First-principles data

According to DFT (PBEsol), Sc5NO5 (C2/m) has a formation energy per atom of -3.16 eV atom⁻¹.
At the r2SCAN+rVV10 level, hexagonal CsCoF3 (P63/mmc) (remark: doubtful: the run may have ended in a false, metastable or unconverged electronic or spin state) shows a formation energy per atom of -2.57 eV atom⁻¹.